Simulation summary

Task: estimate the r2SCAN result for BaLuCuFeO5 in No. 99.
Answer: mean atomic spin moment of copper including its induced spin density 0.62 μB and mean atomic spin moment of iron including its induced spin density 4.7 μB

Q: What does r2SCAN+rVV10 give for GaSnBi2 in No. 123?
A: The density of states at the Fermi level with spin-orbit coupling is 0.63 per eV per atom.

Q: What does r2SCAN give for VMn4Co10Ge5 in No. 166?
A: The magnetic moment at the V site is 0.11 μB.

Q: What does r2SCAN+U+rVV10 give for Ni(CH3O2N2)2·2H2O in No. 15?
A: The mean Bader effective charge QB of Ni is 1.32 e, the mean Bader effective charge QB of C is 2.19 e, the mean Bader effective charge QB of O is -1.28 e, the mean Bader effective charge QB of N is -0.84 e and the mean Bader effective charge QB of H is 0.53 e.

Q: What does r2SCAN give for MnAu2Zn3 in Cmmm?
A: The second-order elastic constant C44 is 37.7 GPa, the second-order elastic constant C55 is 56.2 GPa and the second-order elastic constant C66 is 58.0 GPa.

Task: estimate the r2SCAN result for Mg2Pt3Zn2 in No. 12.
Answer: imaginary part of the interband dielectric function at 3 eV 8.4 and imaginary part of the interband dielectric function at 5 eV 5.0

Task: estimate the r2SCAN result for TlRuF5 in No. 15.
Answer: electric field gradient Vzz at Tl -4.56 ×10²¹ V/m², asymmetry parameter of the electric field gradient at Tl 0.61, electric field gradient Vzz at Ru -18.1 ×10²¹ V/m², asymmetry parameter of the electric field gradient at Ru 0.67, size of the Ru NMR quadrupolar coupling CQ 201 MHz and highest NQR transition frequency for Ru 56.1 MHz

Q: What does r2SCAN give for Ti10CuSn7 in No. 162?
A: The largest sphere-integrated spin magnetisation is 0.44 μB.

Task: estimate the r2SCAN result for IrGe2 in No. 140.
Answer: mean Bader effective charge QB of Ir -0.82 e and mean Bader effective charge QB of Ge 0.41 e

Q: What does r2SCAN+rVV10 give for AgAl5Te8 in No. 111?
A: The bulk modulus B is 35 GPa.

Q: What does GW (G₀W₀@r2SCAN) give for InAl4Sb5 in No. 44?
A: The computed Eg is 1.8 eV.

Q: What does r2SCAN+rVV10 give for GaAsSeS3 in P1?
A: The occupation n_4s per Ga atom is 1.0, the gallium 4s band centre (filled states only, valence band top at zero) is -7.61 eV, the occupation n_4p per Ga atom is 1.7, the occupation n_4s per As atom is 1.4, the arsenic 4s band centre (filled states only, valence band top at zero) is -12.74 eV and the occupation n_4p per As atom is 2.8.

Task: estimate the r2SCAN result for LaCo2Cu in No. 160.
Answer: mean La Bader volume 23.2 Å^3, mean Co Bader volume 16.4 Å^3 and mean Cu Bader volume 16.3 Å^3

Q: What does r2SCAN give for Eu2Ta2O7 in Cmcm?
A: The mean Bader effective charge QB of Eu is 1.72 e, the mean Bader effective charge QB of Ta is 2.95 e and the mean Bader effective charge QB of O is -1.34 e.

Task: estimate the r2SCAN+rVV10 result for Na2BaAg2Sb2 in R-3m.
Answer: Ag–Sb nearest-neighbor distance 2.81 Å, Na–Ag nearest-neighbor distance 3.16 Å and Ba–Sb nearest-neighbor distance 3.61 Å

Q: What does r2SCAN give for Sr2Ni9Ga in No. 65?
A: The mean Bader effective charge QB of Sr is 1.29 e, the mean Bader effective charge QB of Ni is -0.29 e and the mean Bader effective charge QB of Ga is 0.05 e.